Calculated properties

We ran r2SCAN meta-GGA on YSc2Pt2In3 (Amm2) and found that its shear modulus of elasticity is 42.0 GPa, its Young's modulus E is 110 GPa, its Poisson's coefficient ν is 0.31, its D_calc is 8.91 g/cm^3, its bulk modulus B is 95.2 GPa and its elastic anisotropy (universal index) is 0.33.